parallel bilayer of GaSe-type AlS on GaS with its upper layer shifted 5/12 of the cell's long diagonal from AbbA AbbA stacking, sites lettered from the bottom, anions in capitals, strained to a common lattice, AbbA BccB is at 1/3 | r²SCAN+rVV10 (remark: not checked against measurements) | energy relative to AbbA BccB stacking: 6.84 meV per unit cell | interlayer spacing between the facing atomic planes: 3.289 Å | electrostatic potential step (vacuum above minus below): 26.0 mV
bilayer of GaSe-type Ga2SeTe (Se-Ga-Ga-Te from the bottom) midway between AbbA BccB and AbbA CaaC stacking, anion positions in capital letters, lowest atomic plane first | r²SCAN+rVV10 (remark: not checked against measurements) | energy relative to AbbA BccB stacking: 17.96 meV per unit cell | interlayer spacing between the facing atomic planes: 3.548 Å | electrostatic potential step (vacuum above minus below): 688.2 mV
bilayer of GaSe-type In2SeTe (Te-In-In-Se from the bottom) on GaSe-type In2SeTe (Se-In-In-Te from the bottom) in AbbA AbbA stacking, anion positions in capital letters, lowest atomic plane first | LDA (remark: not checked against measurements) | energy relative to AbbA BccB stacking: 94.23 meV per unit cell | interlayer spacing between the facing atomic planes: 4.022 Å
2L GaS (parallel, AbbA BccB → AbbA CaaC midpoint), +4% equibiaxial strain, bottom-up stacking notation, uppercase anions | optB86b-vdW (remark: not checked against measurements) | energy relative to AbbA BccB stacking: 17.42 meV per unit cell | interlayer spacing between the facing atomic planes: 3.193 Å